DFT results

RhRu (#123)
functional: PET-OMAD-S (machine-learned potential)
shear modulus (VRH average): 200.3 GPa
polycrystalline Young's modulus (Hill): 491.2 GPa
enthalpy of mixing ΔH_mix with respect to pure Fm-3m ruthenium and Fm-3m rhodium: 16.94 meV atom⁻¹
Hill-averaged Poisson ratio: 0.226
isotropic aggregate V_P: 6.693 km/s
v_t (polycrystal): 3.982 km/s

InBAs2(11-20) surface (#160), 7.5 Å film
functional: revPBE+D3(BJ)
electron affinity (EA): 4.06 eV